DFT results

- Cd2PtTe2Br4 in P-3m1: DFT-HSE06 theoretical direct gap Eg^dir 1.28 eV
- tetragonal CaNi2Si2 in I4/mmm, tetragonal: DFT-PBEsol net spin moment 0.00 Bohr magnetons per atom
- YAuSi in P-6m2: DFT-r2SCAN phonon-limited resistivity at room temperature along the most conductive direction (r2SCAN) 29.58 μΩ cm, r2SCAN electrical resistivity anisotropy ratio (max/min) 1.28, phonon-limited resistivity at 77 K from the Ziman formula (r2SCAN) 5.62 μΩ cm, phonon-limited temperature coefficient of resistivity α (r2SCAN, 300 K) 0.36 % per K, Drude mean free time of electrons at room temperature from the r2SCAN functional 7.4 fs, unscreened plasma frequency ωp from the r²SCAN functional 4.56 eV
- cubic PtSbS in P213, cubic, wavelength: 950, thickness: 200: DFT-r2SCAN CIELAB chroma C*ab 5, solar absorptance of a flat surface 53 %, light transmittance τv of a layer of thickness 200 nm under daylight illumination 0.0 %, width of the spectral range with hyperbolic behavior 0.00 eV, absolute reflectance anisotropy between polarizations at 950 nm 0 points